Calculated properties

Formula, Space group, System, Theory, Remark, Result
HfScCuSe4, "Imma, no. 74", "Sc-on-Cu antisite, at the chemical potential limit most favorable to the defect", r2SCAN with HSE06 band edges, further charges may be stable, E_form at the VBM (q = +2) -0.04 eV; E_form at the VBM (q = +1) 0.52 eV; E_form at the VBM (q = 0) 1.10 eV
CuYAs2, "P4/nmm, no. 129", "(001) surface plane, outermost layer half a layer of As, subsurface Y", DFT-r2SCAN, -, work function Φ 5.10 eV